When the etch step (*Ge)3GeH + HF(g) + HF(g) → (*Ge)3GeF + HF(g) + H2(g) (HF replacing H, with a second HF as the proton's relay) on Ge(111), with one H on each top Ge atom (1.25 nm² cell) is calculated with transition-state theory on HSE06-D3(BJ)//r2SCAN+rVV10 (remark: r2SCAN+rVV10 missed its lab check on barriers), the log10 of the rate constant of crossing the barrier in s⁻¹ (from the adsorbed state, 25 °C) is -10.3, the log10 of the rate constant of crossing the barrier in s⁻¹ (from the adsorbed state, 250 °C) is -0.9 and the log10 of the rate constant of crossing the barrier in s⁻¹ (from the adsorbed state, 600 °C) is 4.0.
When CH3CH2CH2C on the Si/Ti-terminated C54 TiSi2(131) surface (a < b < c setting) is calculated with rev-vdW-DF2, the shortest bond from adsorbate C to surface Si is 1.84 Å, the shortest bond from adsorbate C to surface Ti is 2.42 Å, the shortest bond from adsorbate H to surface Ti is 2.12 Å and the C-C bond length within the adsorbate is 1.53 Å.
We ran ωB97M-V/C-PCM//B3LYP-D4 on the aqueous oxidation of the Si-B bond of SiH2(OH)-BH3⁻ (a cluster model of boron-doped silicon) by peracetic acid (microsolvated by 3 additional waters, 1 mol/L etchant, concerted oxidation) (remark: this method missed its lab check; the change with temperature is unreliable) and found that its log10 of the Eyring rate per bond in s⁻¹ (80 °C, 1 mol/L of etchant) is -3.9.
We ran ωB97M-V/C-PCM//B3LYP-D4 on the aqueous reaction with reactants HF and Si(OH)3(OSiF3) and products SiF4 and Si(OH)4 (purely implicit solvation in pure water, undissociated molecules at 1 M) (remark: checked against only a few measurements) and found that its Gibbs energy of reaction at 25 °C is -8.7 kJ/mol.
When the gas-phase dissociative electron attachment e⁻ + CuH(vtms) → CuH⁻ + SiMe3(vinyl) (vtms: vinyltrimethylsilane) is calculated with B2GP-PLYP-D3(BJ)//ωB97X-D3(BJ) (remark: not checked against measurements), the thermochemical threshold energy at 0 K is 1.01 eV.
When a copper atom occupying a boron lattice site in c-boron nitride (ground-state configuration in each charge state) is calculated with r²SCAN (remark: not checked against measurements), the transition level above valence band (-1/-2) is 3.14 eV, the pressure coefficient of the transition level's height above the valence band (-1/-2) is 5 meV/GPa and the pressure coefficient of the transition level's depth below the conduction band (-1/-2) is -2 meV/GPa.
When MoCl5 adsorbed on a full inhibitor layer of acetylacetone (enol) (bound by Hacac + OH* → C5H7O2* + H2O; 3.0 per nm²), less one molecule per cell, on hydroxylated m-ZrO2(-111) slab carrying 4.5 bridging OH per nm² (slab cell with a surface area of 1.33 nm²) is calculated with optB88-vdW//r2SCAN+rVV10 (remark: not checked against measurements; the reference layer relaxed to a lower form), the molecular adsorption energy (negative if bound) is -0.92 eV.
When an O atom (bonded to 1 In, 1 Ga and 2 Zn at 1.89 to 2.33 Å) in amorphous mixed oxide of indium, gallium and zinc in the atomic proportions 1:3:2 (sample 2, generated by quenching, no defect introduced) is calculated with LAK on r2SCAN geometries (remark: such values missed their lab check; a learned potential made the glass; the sign means little, as η is near 1), the quadrupole coupling C_Q of ¹⁷O is -3.61 MHz.
We ran B2GP-PLYP-D3(BJ)//ωB97X-D3(BJ) on gaseous TaCl4(SMe) (name: tetrachloro(methanethiolato)tantalum) (remark: not checked against measurements) and found that its vertical ionization energy is 9.74 eV, its adiabatic ionization energy is 8.76 eV, its vertical electron affinity is 2.05 eV, its adiabatic electron affinity is 2.35 eV and its anion vertical detachment energy is 2.56 eV.
We ran r²SCAN on an In atom (bonded to 6 O; 2.91 Å from the defect) at interstitial H (charge +1; as a hydroxyl; nearest metals Zn at 2.4 Å, In at 2.6 Å, Ga at 2.6 Å, In at 2.8 Å and In at 2.9 Å) in amorphous InGaZnO4 (cooled at 270 K/ps) (remark: not checked against measurements; a learned potential made the glass; without the cell's charged background, about 0.2 eV higher per unit of positive charge; with the core hole its sign may differ) and found that its initial-state In 1s binding-energy shift (relative to its element's mean in the defect-free film) is -0.04 eV and its initial-state In 1s binding-energy shift (relative to the same atom without the defect) is 0.21 eV.
We ran r2SCAN+rVV10 on a full inhibitor layer of 3-hexyne (bound by hexyne + H* → C6H11*) on amorphous TiO2 surface bearing 4.1 OH groups per nm² (lateral cell area 1.46 nm², 2.7 molecules per square nanometre) (remark: one patch of a glass that a learned potential made; sensitive to the site) and found that its highest occupied level of the slab (relative to vacuum) is -5.01 eV and its lowest unoccupied level of the slab (relative to vacuum) is -3.65 eV.
When the aqueous cleavage of the Si-O bond of Si(OCH3)2(CH2CH2CH3)-OCH3 by OH⁻ (3 further explicit waters, etchant at 1 mol/L, associative path) is calculated with ωB97M-V/C-PCM//B3LYP-D4 (remark: this method missed its lab check), the Gibbs energy barrier at 25 °C (largest rise from the reactants or any minimum reached first) is 82.1 kJ/mol and the log10 of the Eyring rate per bond in s⁻¹ (25 °C, 1 mol/L of etchant) is -1.6.
We ran ωB97M-V//ωB97X-D3(BJ) on gaseous CFClBrI (name: bromochlorofluoroiodomethane) and found that its I 5p share of the extra electron's orbital in the relaxed anion is 43 %, its C 2p share of the extra electron's orbital in the relaxed anion is 19 %, its C 2s share of the extra electron's orbital in the relaxed anion is 16 %, its Br 4p share of the extra electron's orbital in the relaxed anion is 8 %, its Cl 3p share of the extra electron's orbital in the relaxed anion is 6 % and its share of the extra electron's orbital in the relaxed anion that lies outside the free atoms' occupied shells is 4 %.
When bis(ethylbenzene)molybdenum adsorbed on a full inhibitor layer of butanal (bound by butanal → C4H7O* + ½ H2; 5.9 per nm²), less one molecule per cell, on bare Mo(110) surface (slab cell with a surface area of 1.54 nm²) is calculated with r2SCAN+rVV10, the shortest distance from the molecule's H to an inhibitor's H is 2.25 Å, the height of the precursor's Mo above the undisturbed layer's top heavy atom is 2.6 Å and the net Bader charge of the adsorbed molecule is 0.07 e.
We ran transition-state theory on r2SCAN+rVV10 on one H2O molecule in amorphous Si4O5N2 (at one cell's bottleneck, in a ring of 9 Si, 2 N and 7 O atoms, centred 2.12 Å from the nearest atom of the undisturbed glass, closest contact O to Si 2.03 Å) (remark: not checked against measurements; a learned potential made the glass; for the intact gas, which may also react with the glass; a lower path may be missing; the top is approximate, as no saddle converged; uncertain by an order of magnitude or more; a real film may be far more permeable) and found that its log10 of the permeability in mol/(m s Pa) (that cell's, dilute gas, 200 °C) is -17.4, its log10 of the permeability in mol/(m s Pa) (that cell's, dilute gas, 400 °C) is -16.9 and its log10 of the permeability in mol/(m s Pa) (that cell's, dilute gas, 900 °C) is -16.2.
We ran LDA on tetragonal (P42/nmc) HfO2 with Ca on 3.12% of the cation sites and compensating vacancies on 1.56% of the O sites (clamped to the polar phase's (001) plane at -2% biaxial strain, in its own lowest orientation, one quasi-random Hf31CaO63 cell) (remark: the same calculation in r2SCAN+rVV10 missed its lab check) and found that its energy relative to the polar Pca21 film is 39.4 meV per formula unit.